{"formula": "Ti2Pt2GeSi", "sg": "R3m, #160", "case": "under biaxial strain of -3% in the (0001) plane", "xc": "r²SCAN", "strain normal to the (0001) plane [%]": 2.437}
{"formula": "Ga2PAs", "sg": "P3m1, #156", "case": "under biaxial strain of -0.5% in the (0001) plane", "xc": "r²SCAN", "strain normal to the (0001) plane [%]": 0.175}
{"formula": "CsRb2BiF6 (cesium rubidium bismuth fluoride)", "sg": "R3, #146", "case": "under biaxial strain of +1% in the (0001) plane", "xc": "r²SCAN", "strain normal to the (0001) plane [%]": -1.610}
{"formula": "ZnIn4N4S", "sg": "R3m", "case": "-1% biaxial strain in the (0001) plane", "xc": "r²SCAN", "strain normal to the (0001) plane [%]": 0.683}
{"formula": "Li-Ca-Ru-Ga compound LiCaRuGa3", "sg": "R3m, #160", "case": "under biaxial strain of +0.75% in the (0001) plane", "xc": "r²SCAN", "strain normal to the (0001) plane [%]": -0.450}
{"formula": "B5Bi2As2Sb", "sg": "R3m, #160", "case": "under biaxial strain of +2% in the (0001) plane", "xc": "r²SCAN", "strain normal to the (0001) plane [%]": -0.500}
{"formula": "hexagonal diamond Si", "sg": "P6_3/mmc, #194", "case": "under biaxial strain of +0.75% in the (0001) plane", "xc": "r²SCAN", "strain normal to the (0001) plane [%]": -0.225}
{"formula": "NaAgLiSb (sodium silver lithium antimonide)", "sg": "P6_3mc, #186", "case": "under biaxial strain of +1% in the (0001) plane", "xc": "r²SCAN", "strain normal to the (0001) plane [%]": -0.260}
{"formula": "Ga2PbBr6 (gallium lead bromide)", "sg": "R3, #146", "case": "under biaxial strain of -3% in the (0001) plane", "xc": "HSE06+D3", "strain normal to the (0001) plane [%]": 0.924}
{"formula": "VNbMoP3 (vanadium niobium molybdenum phosphide)", "sg": "R3, #146", "case": "under biaxial strain of -1.6% in the (0001) plane", "xc": "r²SCAN", "strain normal to the (0001) plane [%]": 1.220}
{"formula": "ZrPt2S2Te4", "sg": "P3m1", "case": "+2.25% biaxial strain in the (0001) plane", "xc": "r²SCAN+rVV10", "strain normal to the (0001) plane [%]": -2.655}
{"formula": "BaPbBO3Br", "sg": "P3, #143", "case": "under biaxial strain of -2.4% in the (0001) plane", "xc": "r²SCAN", "strain normal to the (0001) plane [%]": 2.829}
{"formula": "MgZnSe2 (magnesium zinc selenide)", "sg": "R-3m, #166", "case": "under biaxial strain of +1% in the (0001) plane", "xc": "GGA-PBEsol", "strain normal to the (0001) plane [%]": -0.640}
{"formula": "AgCuGa2O4", "sg": "P-6m2", "case": "-2.4% biaxial strain in the (0001) plane", "xc": "HSE", "strain normal to the (0001) plane [%]": 0.886}
{"formula": "In3Ga2P4Sb", "sg": "R3m, #160", "case": "under biaxial strain of +1.6% in the (0001) plane", "xc": "r²SCAN", "strain normal to the (0001) plane [%]": -0.792}
{"formula": "GaAl2PSb2", "sg": "P3m1, #156", "case": "under biaxial strain of +1.2% in the (0001) plane", "xc": "r²SCAN", "strain normal to the (0001) plane [%]": -0.573}
{"formula": "Mg-Y-Lu-In compound Mg2Y2LuIn", "sg": "P-3m1, #164", "case": "under biaxial strain of -0.75% in the (0001) plane", "xc": "r²SCAN", "strain normal to the (0001) plane [%]": 0.188}
{"formula": "Mo-Pd compound MoPd4", "sg": "R-3m, #166", "case": "under biaxial strain of -1.5% in the (0001) plane", "xc": "r²SCAN", "strain normal to the (0001) plane [%]": 1.057}
{"formula": "Al2BP3", "sg": "P3m1, #156", "case": "under biaxial strain of -0.5% in the (0001) plane", "xc": "r²SCAN", "strain normal to the (0001) plane [%]": 0.211}
{"formula": "MgZrN2 (magnesium zirconium nitride)", "sg": "R-3m, #166", "case": "under biaxial strain of -2% in the (0001) plane", "xc": "r²SCAN", "strain normal to the (0001) plane [%]": 0.749}
{"formula": "CsTiO6I", "sg": "P312, #149", "case": "under biaxial strain of -2% in the (0001) plane", "xc": "r²SCAN", "strain normal to the (0001) plane [%]": 1.316}
{"formula": "CsLiGeF6", "sg": "P312", "case": "+3% biaxial strain in the (0001) plane", "xc": "HSE", "strain normal to the (0001) plane [%]": -1.890}
{"formula": "CsZn2BO3Cl2", "sg": "R32, #155", "case": "under biaxial strain of -1% in the (0001) plane", "xc": "HSE", "strain normal to the (0001) plane [%]": 1.262}
{"formula": "1T-MnSe2", "case": "under biaxial strain of +1.5% in the (0001) plane", "xc": "r²SCAN+rVV10", "strain normal to the (0001) plane [%]": -1.951}
{"formula": "BaRh3B2 (barium rhodium boride)", "sg": "P6/mmm, #191", "case": "under biaxial strain of -2% in the (0001) plane", "xc": "r²SCAN", "strain normal to the (0001) plane [%]": 1.207}
{"formula": "InGaZnO4", "sg": "R3m", "case": "-3% biaxial strain in the (0001) plane", "xc": "r²SCAN", "strain normal to the (0001) plane [%]": 2.791}
{"formula": "CrHfAs2", "sg": "P-3m1", "case": "+1% biaxial strain in the (0001) plane", "xc": "r²SCAN", "strain normal to the (0001) plane [%]": -0.754}
{"formula": "BaMgOPo", "sg": "P6_3mc, #186", "case": "under biaxial strain of +1% in the (0001) plane", "xc": "HSE", "strain normal to the (0001) plane [%]": -0.681}
{"formula": "ZrSn2Se4Te2", "sg": "P3m1", "case": "+0.75% biaxial strain in the (0001) plane", "xc": "r²SCAN+D3(BJ)", "strain normal to the (0001) plane [%]": -0.658}
{"formula": "GaAlB3N5", "sg": "R3m, #160", "case": "under biaxial strain of -0.75% in the (0001) plane", "xc": "r²SCAN", "strain normal to the (0001) plane [%]": 0.196}
{"formula": "ZrHfS3Te", "sg": "P3m1, #156", "case": "under biaxial strain of -0.5% in the (0001) plane", "xc": "r²SCAN+rVV10", "strain normal to the (0001) plane [%]": 0.318}
{"formula": "alpha-quartz SiO2", "sg": "P3221", "case": "-1% biaxial strain in the (0001) plane", "xc": "r²SCAN", "strain normal to the (0001) plane [%]": 0.251}